Simulation summary

crystal, symmetry, system, functional, remark, result, lab value
Tl2SnCl6, Fm-3m, (001) plane strained biaxially by -0.75%, HSE06@PBE, -, computed band gap 3.4 eV, -
SnGeO3, Cmcm, -, hybrid DFT (HSE06), doubtful, computed band gap 1.1 eV, -
β-Be3N2, -, "(0001) plane strained biaxially by +3%, remaining dimensions unchanged", DFT (r2SCAN), -, electron effective mass 0.35 electron masses, -
Sr2FeCuP2, P-6m2, -, DFT (r2SCAN), not the ground state, density 4.634 g/cm³; mean distance to the nearest neighbour 2.633 Å; lattice constant a 4.088 Å; lattice constant c 8.829 Å; mean distance from the Fe site to its 3 nearest neighbours 2.360 Å, -
Mn2B, I4/mcm, at p = 8 GPa, DFT (r2SCAN), -, lattice constant a 4.986 Å; lattice constant c 4.039 Å; density 7.982 g/cm³; mean distance to the nearest neighbour 2.094 Å; shortest distance from B to its first shell of neighbours 2.019 Å; longest distance from B to its first shell of neighbours 2.132 Å, "Mn2B (CuAl2 type, I4/mcm) at ambient pressure: a = 5.148, c = 4.208 Å (X-ray diffraction); Mn2B (tetragonal, I4/mcm) at ambient pressure: density = 7.2 g/cm³ (298 K)"
ordered Mg0.5Cd0.25Zn0.25S, P3m1, (0001) plane strained biaxially by +2.4%, DSH, -, computed smallest direct gap 3.715 eV, -
cubic perovskite CsMgF3, -, I4/mcm starting geometry, DFT (LDA), -, volume 14 Å³ per atom, -
KBiNb2O6, I-42m, -, DFT (PBEsol), -, formation energy -2.2 eV per atom, -
Mg4RhAu, Cmmm, -, PET-OMat-S (machine-learned potential), -, formation energy -0.4 eV per atom, -
ordered Mg0.25Cd0.25Zn0.5Se0.5S0.5, Cm, -, DFT (r2SCAN), -, hole mass (harmonic mean over directions) 0.537 m_e; shear modulus (Hill average) 22.49 GPa; Young's modulus (Hill average) 60.09 GPa; Poisson's ratio (Hill average) 0.336; longitudinal speed of sound in a polycrystal 4.574 km/s, -
CoAu3In3Sn, Pmm2, magnetic moments reversed on every other (001) plane, optPBE-vdW, doubtful: it includes the strain energy of another functional's geometry, energy relative to the ferromagnetic start 9.94 meV per Co atom, -
CdSc2O4, Fd-3m, at p = 4 GPa, hybrid DFT (HSE06), -, lattice constant a 8.946 Å; density 4.941 g/cm³; mean distance to the nearest neighbour 2.117 Å; mean distance from the Sc site to its 6 nearest neighbours 2.108 Å, -
ordered AlP0.125As0.375Sb0.5, C2, [010] axis strained uniaxially by +1.5%, MACE-MPA-0 (machine-learned potential), -, volume 26 Å³ per atom, -
CuInSe2, Ima2, C2 ordering, hybrid DFT (HSE06), doubtful: it includes the strain energy of another functional's geometry, formation energy -0.6 eV per atom, "CuInSe2 (I-42d): formation enthalpy = -200 kJ/mol, or -0.52 eV/atom"
MgRuIn, Amm2, (001) plane strained biaxially by -3.6%, DFT (r2SCAN), "doubtful: the average over energy may be far from the value at the Fermi level itself, and can even change the other way", density of states within about 0.2 eV of the Fermi level 0.385 states/eV per atom, -
ZrGe2, I4/mmm, -, DFT (r2SCAN), -, formation energy -0.3 eV per atom, -